Calculated properties

Calculations on Mo(As) in triclinic Cu₃As₂O₈ [P1̄, triclinic] (1 out of 4) with PBEsol (remark: not the ground state; doubtful: two programs disagree under PBEsol) yield a density of states within about 0.4 eV of the Fermi level of 0.260 states/eV per atom, a spin polarisation near the Fermi level of -34.23 % and a net spin moment of the cell of 4.967 μB.

With HSE06, we obtain for Ni(Pd) in hexagonal BaPd₂Al₃ [P6/mmm, hexagonal] (1 out of 12) a density of states within about 0.4 eV of the Fermi level of 0.536 states/eV per atom.

Calculations on trigonal TiNbCAs [P3̄m1, trigonal] with optB88-vdW yield a density of states within about 0.4 eV of the Fermi level of 0.302 states/eV per atom.

With mBEEF, we obtain for cubic NaCd₁₅O₁₆ [Im3̄m, cubic] a density of states within about 0.4 eV of the Fermi level of 0.464 states/eV per atom.

Calculations on Hf(Ca) in tetragonal CaSi₂ [I4₁/amd, tetragonal] (1 out of 10) with HISS yield a density of states within about 0.4 eV of the Fermi level of 0.216 states/eV per atom.

With r2SCAN+D3(BJ)-ATM, we obtain for trigonal Ta₂Sn₃Se₁₀ [P3̄m1, trigonal] a density of states within about 0.4 eV of the Fermi level of 0.278 states/eV per atom.

With BEEF-vdW, we obtain for Nb(Pt) (q = 0) in tetragonal NbCo₂Pt [P4/mmm, tetragonal] (supercell size: 32 atoms) a density of states within about 0.4 eV of the Fermi level of 0.750 states/eV per atom, a spin polarisation near the Fermi level of -15.87 %, a net spin moment of the cell of 5 μB and a largest spin moment on one atom of 0.456 μB.

With HSE12s, we obtain for tetragonal La₂CuIn₇ [P4mm, tetragonal] a density of states within about 0.4 eV of the Fermi level of 0.318 states/eV per atom.

With PBEsol, we obtain for Srᵢ (q = 0) in tetragonal Sr₈ZnBi₅ [I4̄, tetragonal] (supercell size: 28 atoms) (remark: doubtful: a label or description may not fit the structure that was computed) a density of states within about 0.4 eV of the Fermi level of 0.367 states/eV per atom.

With r²SCAN, we obtain for a neutral S vacancy in VPdS2 [P-6m2] (36-atom cell) a density of states within about 0.4 eV of the Fermi level of 0.611 states/eV per atom.

Calculations on rhombohedral Ti₅Ga₂C₃ [R3̄m, rhombohedral] with vdW-DF2 yield a density of states within about 0.4 eV of the Fermi level of 0.365 states/eV per atom.

With WC, we obtain for Zr(In) (q = 0) in trigonal Zr₈In₂C₃N₃ [P3̄m1, trigonal] (supercell size: 48 atoms) a density of states within about 0.4 eV of the Fermi level of 0.360 states/eV per atom.